Simulation summary

Calculations on tetragonal Rb₂SnBr₂Cl₄ (space group I4/mmm, tetragonal) with PBE+D3(BJ) (remark: doubtful: it includes the strain energy of another functional's geometry) yield a ΔE_mix vs. Fm-3m Rb₂SnBr₆ and Fm-3m Rb₂SnCl₆ of 3.738 meV per atom.